Calculated properties

DFT-r2SCAN run on MgNi4Sn (space group F-43m) finished: bulk modulus B = 153 GPa
DFT-r2SCAN run on orthorhombic Pt3TaTi2 (space group Imma) finished: bulk modulus B = 226 GPa